With PBE+D3(BJ), we obtain for Zn2PBr in R3m, #160 (under biaxial strain of +2% in the (0001) plane) a strain energy of 7.262 meV/atom and a direction-averaged in-plane stress σip (positive for tension) of 2.490 GPa.

With PBEsol, we obtain for VTi3Si3Ge in Pm, #6 a formation energy from the elements of -0.52 eV/atom.

Calculations on Ba2TiNbO6 in P4/mmm with SevenNet-0 (machine-learned potential) yield a frequency of the lowest Γ-point optical mode (negative values denote imaginary frequencies) of -139.4 cm⁻¹.

With PBE, we obtain for InTaO2 in R-3m, #166 a DOS within ~0.2 eV of EF of 0.442 states/eV per atom and an average Fermi velocity of 5.982 10⁵ m/s.

With LDA, we obtain for Sc5In2N7 in R-3m (+2.25% biaxial strain in the (0001) plane) an average electron effective mass of 0.52 m₀.

With PBEsol, we obtain for NiAl3 in R-3m, #166 an average Fermi velocity of 6.974 10⁵ m/s.

Calculations on HfMoN2 in P-6m2, #187 (at 9 GPa) with PBE yield a DOS within ~0.2 eV of EF of 0.268 states/eV per atom and an average Fermi velocity of 2.417 10⁵ m/s.

Calculations on B3 AlP (under biaxial strain of +2.4% in the (110) plane, other dimensions fixed) with PBE yield a strain energy of 14.21 meV/atom and a direction-averaged in-plane stress σip (positive for tension) of 4.380 GPa.

Calculations on CsK3Cl4 in Pm-3m (+1.6% biaxial strain in the (001) plane, other dimensions held) with PBE yield a frequency of the lowest Γ-point optical mode (negative values denote imaginary frequencies) of 35.33 cm⁻¹.

Calculations on Fe2Si3 in P-4c2, #116 (-0.75% strain applied along the [100] axis) with PBEsol yield a V/N of 11.6 Å³ per atom.

With revPBE, we obtain for ordered PbS0.5Se0.5 in R-3m, #166 a V/N of 29.8 Å³ per atom.

Calculations on Al2PAs in P-4m2 (+1% uniaxial strain along [110]) with HSE06@PBE yield a theoretical direct gap Eg,dir of 2.093 eV.

With PBEsol, we obtain for ordered Sn0.25Ge0.375Si0.375 in P3m1, #156 (at 2 GPa) a V/N of 23.7 Å³ per atom.

Calculations on AgZn2InSe4 in Pm, #6 (under biaxial strain of -1.2% in the (001) plane) with PET-MAD-S 1.6 (machine-learned potential) yield a V/N of 25.0 Å³ per atom.

Calculations on InBi in R-3m, #166 with PBE yield a DOS within ~0.2 eV of EF of 0.562 states/eV per atom.

With PET-OMAD-S+D3(BJ) (machine-learned potential), we obtain for K2SrH2I2 in P4/mmm (at 4 GPa) a frequency of the lowest Γ-point optical mode (negative values denote imaginary frequencies) of -247.3 cm⁻¹.

Calculations on ZrSi3CGe3 in Pmm2 with PBEsol yield a DOS within ~0.2 eV of EF of 0.169 states/eV per atom.

Calculations on a two-dimensional crystal of ordered SnS0.5Se0.5 with PBEsol yield a CBM depth below vacuum of 3.52 eV.

In experiments on unstrained Na2SrGeS4 (trigonal), the band gap is 3.8 eV. Calculations on Na2SrGeS4 in I-42m, #121 ([001] axis strained by +3%, remaining dimensions unchanged) with HSE06@PBE yield a theoretical band gap Eg of 3.60 eV.

In the lab, MgO (Fm-3m) shows a density of 3570 kg/m³ (323 to 373 K). With PBE, we obtain for wurtzite MgO a density of 2.756 g/cm^3, an average nearest-neighbor distance ⟨dNN⟩ of 1.990 Å, a unit-cell edge length a of 3.312 Å, a c-axis lattice parameter of 5.113 Å and an average distance from the Mg site to its 4 nearest neighbors of 1.994 Å.

With PET-OMat-S (machine-learned potential), we obtain for HgAg6Cl8 in Fm-3m, #225 an elastic constant C44 of 5.71 GPa.

With Stillinger-Weber (force field), we obtain for ordered ZnSe0.5Te0.5 in P3m1, #156 (+1% strain applied along the [0001] axis) a frequency of the lowest Γ-point optical mode (negative values denote imaginary frequencies) of 76.03 cm⁻¹.

With PBE, we obtain for ordered CuIn0.5Al0.5O2 in P-3m1, #164 (constrained to the Cu2GaAlO4 lattice) a static εr of 9.1.

Calculations on NaScHfTiO6 in F-43m, #216 with r2SCAN yield an average electron effective mass of 0.76 m₀.